{"formula": "Sn2RbAs3O12", "sg": "R-3", "xc": "DFT (r2SCAN)", "cell volume per atom [A^3/atom]": 14.7}
{"formula": "BiLiCs2Br6", "sg": "Fm-3m", "case": "+1% strain along [111], no Poisson relaxation", "xc": "PBE+D3", "remark": "doubtful", "harmonic mean of the directional hole effective masses [mₑ]": 1.190}
{"formula": "TiZrHfN3", "sg": "P3m1", "xc": "PET-OMat-S (machine-learned potential)", "lowest optical phonon frequency at Γ (imaginary shown as negative) [cm^-1]": 117.9}
{"formula": "H2FeSeO5", "sg": "C2/c", "xc": "DFT-PBE", "density ρ [g/cm^3]": 3.473, "average nearest-neighbour interatomic distance [Å]": 1.505, "length of lattice vector a [Å]": 7.101, "b-axis length [Å]": 8.229, "c lattice constant [Å]": 7.819, "∠(a, c) of the conventional cell [degrees]": 114.8}